Relaxed structures from a DFT study of the reaction CH3* + H* → CH4(g) (recombinative desorption) at two bonded surface atoms (In-CH3 and P-H) on otherwise clean InP(111)A-2×2

They can include metastable forms and reference structures, such as a clean host or a free molecule. Learned potentials proposed many of the starting structures, and made any amorphous part.

A slab (CH13In45P48), relaxed in r2SCAN+rVV10 with the first 33 atoms held:
107
Lattice="14.4172 0 0 7.2086 12.4857 0 0 0 30" pbc="T T F"
H 7.209 0 6
H 3.604 2.081 6
H 10.813 2.081 6
H 14.417 4.162 6
H 3.604 6.243 6
H 10.813 6.243 6
H 7.209 8.324 6
H 10.813 10.405 6
H 18.022 10.405 6
P 0 0 7.43
P 7.209 0 7.43
P 3.604 2.081 7.43
P 10.813 2.081 7.43
P 7.209 4.162 7.43
P 14.417 4.162 7.43
P 3.604 6.243 7.43
P 10.813 6.243 7.43
P 7.209 8.324 7.43
P 14.417 8.324 7.43
P 10.813 10.405 7.43
P 18.022 10.405 7.43
In 2.403 0 8.28
In 9.611 0 8.28
In 6.007 2.081 8.28
In 13.216 2.081 8.28
In 2.403 4.162 8.28
In 9.611 4.162 8.28
In 6.007 6.243 8.28
In 13.216 6.243 8.28
In 9.611 8.324 8.28
In 16.82 8.324 8.28
In 6.007 10.405 8.28
In 13.216 10.405 8.28
P 9.606 0.001 10.801
P 5.967 2.035 10.834
P 13.185 2.133 10.834
P 2.404 4.164 10.799
P 9.668 4.162 10.835
P 13.187 6.205 10.83
P 5.979 6.294 10.837
P 9.609 8.325 10.799
P 16.876 8.328 10.836
P 5.978 10.354 10.834
P 13.181 10.453 10.837
P 9.668 12.484 10.837
In 1.19 2.062 11.629
In 8.387 2.103 11.621
In 4.827 4.167 11.645
In 8.4 6.225 11.638
In 15.607 6.264 11.627
In 12.03 8.325 11.649
In 8.397 10.422 11.635
In 15.6 10.387 11.636
In 19.245 12.484 11.623
In 12.02 4.174 11.8
In 4.806 8.322 11.815
In 12.014 12.484 11.817
P 8.394 2.072 14.176
P 15.622 2.091 14.187
P 4.806 4.163 14.199
P 15.627 6.244 14.181
P 8.421 6.252 14.192
P 11.98 8.289 14.201
P 8.419 10.385 14.193
P 15.61 10.415 14.193
P 19.211 12.478 14.181
P 12.03 4.188 14.323
P 4.807 8.323 14.341
P 12.008 12.482 14.341
In 10.791 2.077 15.009
In 7.23 4.173 15.04
In 14.395 8.321 15.003
In 7.213 12.478 14.992
In 7.242 0.005 15.144
In 3.582 2.121 15.132
In 14.47 4.174 15.125
In 3.581 6.204 15.135
In 7.253 8.313 15.146
In 10.8 10.351 15.135
In 17.99 10.435 15.12
In 10.765 6.243 15.213
P 10.84 2.232 17.569
P 7.182 4.172 17.607
P 14.399 8.319 17.604
P 7.243 12.419 17.607
P 7.475 0.034 17.729
P 3.417 2.348 17.718
P 14.78 4.215 17.708
P 17.841 6.006 17.721
P 10.662 6.513 17.744
P 7.499 8.297 17.734
P 10.672 10.133 17.724
P 17.87 10.667 17.71
In 5.885 1.969 17.81
In 13.341 2.196 17.807
In 13.092 6.069 17.82
In 5.887 6.378 17.804
In 16.966 8.337 17.785
In 5.897 10.199 17.793
In 13.134 10.556 17.793
In 9.838 12.474 17.784
H 10.395 0.968 18.033
In 9.612 4.34 18.557
C 9.524 4.019 20.706
H 9.035 3.069 20.918
H 10.535 3.996 21.116
H 8.968 4.827 21.181
